Relaxed structures from a DFT study of the step Me* + H* → CH4 (earlier: CH4 dissociates at a bond to H) on bare Rh(111)

They can include metastable forms, forms that only their symmetry keeps from distorting, and reference structures, such as a clean host or a free molecule. Many lattices were held, and may come from another functional. Learned potentials proposed many of the starting structures, and made any amorphous part.

A slab (1 C, 4 H and 64 Rh atoms), relaxed in r2SCAN+rVV10 with the first 32 atoms held:
69
Lattice="10.7142 0 0 -5.3571 9.2788 0 0 0 19" pbc="T T F"
Rh 0 1.546 4.75
Rh 2.679 1.546 4.75
Rh 5.357 1.546 4.75
Rh 8.036 1.546 4.75
Rh -1.339 3.866 4.75
Rh 1.339 3.866 4.75
Rh 4.018 3.866 4.75
Rh 6.696 3.866 4.75
Rh -2.679 6.186 4.75
Rh 0 6.186 4.75
Rh 2.679 6.186 4.75
Rh 5.357 6.186 4.75
Rh -4.018 8.506 4.75
Rh -1.339 8.506 4.75
Rh 1.339 8.506 4.75
Rh 4.018 8.506 4.75
Rh 1.339 0.773 6.937
Rh 4.018 0.773 6.937
Rh 6.696 0.773 6.937
Rh 9.375 0.773 6.937
Rh 0 3.093 6.937
Rh 2.679 3.093 6.937
Rh 5.357 3.093 6.937
Rh 8.036 3.093 6.937
Rh -1.339 5.413 6.937
Rh 1.339 5.413 6.937
Rh 4.018 5.413 6.937
Rh 6.696 5.413 6.937
Rh -2.679 7.732 6.937
Rh 0 7.732 6.937
Rh 2.679 7.732 6.937
Rh 5.357 7.732 6.937
Rh 2.672 0.011 9.097
Rh 5.348 0.005 9.094
Rh 8.027 0.005 9.094
Rh 10.707 0.003 9.091
Rh 1.337 2.325 9.098
Rh 4.014 2.332 9.103
Rh 6.683 2.324 9.099
Rh 9.369 2.321 9.095
Rh 0.008 4.632 9.122
Rh 2.683 4.636 9.103
Rh 5.346 4.633 9.108
Rh 8.029 4.635 9.096
Rh -1.344 6.954 9.09
Rh 1.335 6.958 9.094
Rh 4.013 6.956 9.092
Rh 6.688 6.952 9.093
Rh -0.021 1.538 11.247
Rh 2.658 1.498 11.241
Rh 2.664 6.241 11.245
Rh -4.036 8.499 11.25
Rh -1.356 8.5 11.248
Rh 5.357 1.511 11.278
Rh 8.035 1.546 11.257
Rh -1.359 3.868 11.252
Rh 1.311 3.89 11.32
Rh 6.698 3.882 11.276
Rh -2.693 6.19 11.251
Rh -0.025 6.207 11.255
Rh 5.342 6.207 11.252
Rh 1.325 8.517 11.25
Rh 4.008 8.516 11.25
Rh 3.953 3.89 11.391
H 5.361 3.094 12.254
C 2.724 3.747 13.114
H 1.579 3.864 13.191
H 2.927 2.798 13.62
H 3.085 4.59 13.714

A slab (1 C, 4 H and 64 Rh atoms), relaxed in rev-vdW-DF2 with the first 32 atoms held:
69
Lattice="10.7142 0 0 -5.3571 9.2788 0 0 0 19" pbc="T T F"
Rh 0 1.546 4.75
Rh 2.679 1.546 4.75
Rh 5.357 1.546 4.75
Rh 8.036 1.546 4.75
Rh -1.339 3.866 4.75
Rh 1.339 3.866 4.75
Rh 4.018 3.866 4.75
Rh 6.696 3.866 4.75
Rh -2.679 6.186 4.75
Rh 0 6.186 4.75
Rh 2.679 6.186 4.75
Rh 5.357 6.186 4.75
Rh -4.018 8.506 4.75
Rh -1.339 8.506 4.75
Rh 1.339 8.506 4.75
Rh 4.018 8.506 4.75
Rh 1.339 0.773 6.937
Rh 4.018 0.773 6.937
Rh 6.696 0.773 6.937
Rh 9.375 0.773 6.937
Rh 0 3.093 6.937
Rh 2.679 3.093 6.937
Rh 5.357 3.093 6.937
Rh 8.036 3.093 6.937
Rh -1.339 5.413 6.937
Rh 1.339 5.413 6.937
Rh 4.018 5.413 6.937
Rh 6.696 5.413 6.937
Rh -2.679 7.732 6.937
Rh 0 7.732 6.937
Rh 2.679 7.732 6.937
Rh 5.357 7.732 6.937
Rh 2.671 0.009 9.105
Rh 5.347 0.006 9.105
Rh 8.026 0.006 9.104
Rh 10.706 0.004 9.102
Rh 1.335 2.326 9.107
Rh 4.013 2.332 9.115
Rh 6.684 2.324 9.108
Rh 9.367 2.323 9.104
Rh 0.005 4.635 9.133
Rh 2.681 4.638 9.114
Rh 5.345 4.635 9.119
Rh 8.028 4.637 9.106
Rh -1.345 6.957 9.102
Rh 1.334 6.96 9.103
Rh 4.012 6.959 9.103
Rh 6.687 6.954 9.104
Rh -0.021 1.542 11.266
Rh 2.657 1.505 11.256
Rh 5.356 1.516 11.294
Rh 8.034 1.549 11.276
Rh -1.357 3.87 11.271
Rh 1.315 3.889 11.338
Rh 6.698 3.882 11.291
Rh -2.693 6.192 11.27
Rh -0.023 6.208 11.273
Rh 2.665 6.237 11.26
Rh 5.341 6.205 11.271
Rh -4.037 8.502 11.269
Rh -1.356 8.503 11.269
Rh 1.325 8.517 11.269
Rh 4.007 8.517 11.27
Rh 3.957 3.888 11.405
H 5.364 3.095 12.299
C 2.724 3.766 13.147
H 1.574 3.879 13.234
H 2.941 2.813 13.657
H 3.097 4.621 13.737

A slab (1 C, 4 H and 64 Rh atoms), relaxed in PBEsol with the first 32 atoms held:
69
Lattice="10.7142 0 0 -5.3571 9.2788 0 0 0 19" pbc="T T F"
Rh 0 1.546 4.75
Rh 2.679 1.546 4.75
Rh 5.357 1.546 4.75
Rh 8.036 1.546 4.75
Rh -1.339 3.866 4.75
Rh 1.339 3.866 4.75
Rh 4.018 3.866 4.75
Rh 6.696 3.866 4.75
Rh -2.679 6.186 4.75
Rh 0 6.186 4.75
Rh 2.679 6.186 4.75
Rh 5.357 6.186 4.75
Rh -4.018 8.506 4.75
Rh -1.339 8.506 4.75
Rh 1.339 8.506 4.75
Rh 4.018 8.506 4.75
Rh 1.339 0.773 6.937
Rh 4.018 0.773 6.937
Rh 6.696 0.773 6.937
Rh 9.375 0.773 6.937
Rh 0 3.093 6.937
Rh 2.679 3.093 6.937
Rh 5.357 3.093 6.937
Rh 8.036 3.093 6.937
Rh -1.339 5.413 6.937
Rh 1.339 5.413 6.937
Rh 4.018 5.413 6.937
Rh 6.696 5.413 6.937
Rh -2.679 7.732 6.937
Rh 0 7.732 6.937
Rh 2.679 7.732 6.937
Rh 5.357 7.732 6.937
Rh -0.003 0.004 9.073
Rh 2.676 0.015 9.096
Rh 5.351 0.006 9.07
Rh 8.031 0.004 9.073
Rh 1.338 2.322 9.074
Rh 4.013 2.324 9.083
Rh 6.689 2.324 9.078
Rh 9.371 2.32 9.073
Rh -2.679 4.641 9.068
Rh 0.007 4.637 9.087
Rh 2.677 4.638 9.077
Rh 5.345 4.633 9.099
Rh -1.342 6.963 9.074
Rh 1.338 6.961 9.073
Rh 4.014 6.959 9.075
Rh 6.691 6.959 9.074
Rh -0.04 1.53 11.205
Rh 5.389 1.509 11.233
Rh 8.042 1.544 11.213
Rh -1.35 3.874 11.207
Rh 6.723 3.886 11.229
Rh -2.683 6.193 11.208
Rh -0.011 6.197 11.211
Rh 2.67 6.228 11.209
Rh 5.352 6.208 11.214
Rh -4.026 8.502 11.208
Rh -1.343 8.506 11.209
Rh 1.332 8.508 11.206
Rh 4.014 8.508 11.209
Rh 2.662 1.523 11.265
Rh 1.299 3.885 11.261
Rh 3.994 3.895 11.293
H 5.413 3.086 12.184
C 2.58 3.1 12.823
H 2.594 2.028 13.217
H 1.618 3.554 13.234
H 3.413 3.631 13.358
